First-principles data

PET-MAD-S 1.6 (machine-learned potential) run on Pb₂Li₂Se₃ (#12), on the lattice of Li2Sn2Se3 finished: G_H = 17.11 GPa, Young's modulus E in the Hill approximation = 43.03 GPa, Poisson's ratio (Voigt–Reuss–Hill average) = 0.257, longitudinal wave velocity of the polycrystalline aggregate = 2.866 km s⁻¹, transverse sound velocity v_t of the polycrystalline aggregate = 1.638 km s⁻¹, Debye temperature derived from elastic moduli = 186.0 K
rev-vdW-DF2 run on CSe (#62) finished: electron effective mass = 1.20 m0
optB88-vdW run on BaCa2Ag3O6 (C2/m) finished: theoretical energy gap = 0.0 eV
PBEsol run on Zn₃Cd₃SSe₅ (#156) finished: elastic stiffness c13 = 40.11 GPa, elastic stiffness c33 = 109.5 GPa, elastic stiffness c44 = 16.43 GPa, Poisson's ratio (Voigt–Reuss–Hill average) = 0.348, longitudinal wave velocity of the polycrystalline aggregate = 3.943 km s⁻¹, transverse sound velocity v_t of the polycrystalline aggregate = 1.905 km s⁻¹
r2SCAN+rVV10 run on V₂TaSi₆ (#21), +1.5% biaxial strain in the (001) plane finished: density of states within about 0.2 eV of the Fermi energy = 0.425 states/eV per atom
mTASK run on C₁₆H₁₆N₂O₄ (#2) finished: theoretical energy gap = 4.6 eV
M11 run on CdCaBaSb₂ (#36), +3% uniaxial strain along [100] finished: theoretical energy gap = 5.0 eV
LAK run on Cd₂AgV (#123) finished: net magnetization = 0.0 μB per atom
r2SCAN run on V₂Co₄Si₃Ge (#38) finished: formation enthalpy = -0.2 eV/atom
PET-OMat-S (machine-learned potential) run on Al₂Co₅Ti₃ (#123) finished: average volume per atom = 13 Å³ per atom
PBEsol+DMFT run on Ni2W2Si3Ge (P4mm), +1.5% shear strain between [100] and [001] finished: max. long-lived d moment (PM state) = 0.054 μ_B, instantaneous d-shell moment (maximum over sites) = 0.971 μ_B, mass enhancement factor = 1.056
r2SCAN run on Y₄Na₄Ba (#139) finished: density of states within about 0.2 eV of the Fermi energy = 1.115 states/eV per atom, elastic stiffness c11 = 42.67 GPa, elastic stiffness c12 = -0.15 GPa, elastic stiffness c13 = 12.59 GPa, elastic stiffness c33 = 34.62 GPa, elastic stiffness c44 = 10.57 GPa